Simulation summary

Q: What does DFT-r2SCAN give for Hf$_2$Ni$_3$Zn$_2$ [R$\bar{3}$m]?
A: The mean interband ε2 from 800 to 2500 nm is 36.

Task: estimate the DFT-r2SCAN result for ScNi$_2$Cu$_3$ [P6/mmm].
Answer: mean interband ε2 from 800 to 2500 nm 41

Task: estimate the DFT-r2SCAN result for Ni$_3$Ga$_2$Al [P4/mmm].
Answer: mean interband ε2 from 800 to 2500 nm 3.6

Q: What does DFT-r2SCAN give for Zr2BiSb2 [P4/mbm]?
A: The mean interband ε2 from 800 to 2500 nm is 29.

Q: What does r2SCAN+rVV10 give for Ta$_2$PtSe$_2$S$_4$ [C2/m]?
A: The mean interband ε2 from 800 to 2500 nm is 3.2.

Task: estimate the DFT-r2SCAN result for Sr$_2$Rh$_2$Sn$_3$ [C2/m].
Answer: mean interband ε2 from 800 to 2500 nm 22

Q: What does DFT-r2SCAN give for LaPd$_5$ [Cmmm]?
A: The mean interband ε2 from 800 to 2500 nm is 25.

Task: estimate the DFT-r2SCAN result for Ti$_3$NbC$_2$ [R$\bar{3}$m].
Answer: mean interband ε2 from 800 to 2500 nm 27

Q: What does DFT-r2SCAN give for ordered RhSb$_{0.75}$As$_{0.25}$ [Pm]?
A: The mean interband ε2 from 800 to 2500 nm is 25.

Task: estimate the DFT-r2SCAN result for Hf4Zn3Al [Pmm2].
Answer: mean interband ε2 from 800 to 2500 nm 25

Q: What does DFT-r2SCAN give for Zn$_2$Ga$_4$Al [R$\bar{3}$m]?
A: The mean interband ε2 from 800 to 2500 nm is 97.

Q: What does DFT-r2SCAN give for LuNi2B2C [I4/mmm]?
A: The mean interband ε2 from 800 to 2500 nm is 18.

Q: What does DFT-r2SCAN give for YSc$_2$Pd$_4$Al [R$\bar{3}$m]?
A: The mean interband ε2 from 800 to 2500 nm is 43.

Q: What does DFT-r2SCAN give for LaMo$_2$Ge$_2$C [P4/mmm]?
A: The mean interband ε2 from 800 to 2500 nm is 25.

Task: estimate the r2SCAN+rVV10 result for CaLa5P6 [C2/m].
Answer: mean interband ε2 from 800 to 2500 nm 7.2

Q: What does DFT-r2SCAN give for Sr$_4$Ge$_5$Si$_2$ [P2/m]?
A: The mean interband ε2 from 800 to 2500 nm is 28.